First-principles data

compound & symmetry & theory & site moments without the 4f moments of Pr (Ce) [μB] \\
\hline
monoclinic PrCe$_2$K$_3$S$_6$ & C2/m & r²SCAN+rVV10 & 0.99 \\